First-principles data

barium trisulfide (BaS₃) in Aea2, +2.4% uniaxial strain along [010]; DFT (r2SCAN); energy relative to the unstrained cell: 1.422 meV/atom; uniaxial stress, positive in tension: 0.702 GPa